1. orthorhombic Y3Ag4Sn2Si2 in Immm, No. 71: DFT-r2SCAN resistivity times mean free path along worst axis 68.0 ×10⁻¹⁶ Ω m²